Calculated properties

compound; case; theory; Ge–Si_LG distance (LG: leaving group) [Å]; magnitude of the imaginary vibrational frequency [cm^-1]
first transition state in the aqueous oxidation of the Ge-Si bond of Ge(SiH3)3-SiH3 (a cluster model of SiGe) by H2O2 with NH3; "3 further explicit waters, etchant at 1 mol/L, its parts already together, multistep oxidation; at this point: Si-O forms"; B3LYP-D4/C-PCM; 2.389; 61